Calculated properties

compound	system	functional	remark	result
gaseous Mo(PF3)	name: (trifluorophosphine)molybdenum	PBE0-D3(BJ)//ωB97X-D3(BJ)	a ground state's spin is unsure	electronic energy of the septet relative to the quintet 0.03 eV
aqueous conversion of [V(H2O)6]³⁺ (octahedral, triplet) to [V(H2O)7]³⁺ (capped octahedral, triplet)	water in the balanced reaction taken as liquid	PBE0-D3(BJ)/SMD//B3LYP-D4 with no outer waters	not checked against measurements	standard Gibbs energy change at 25 °C 37.1 kJ/mol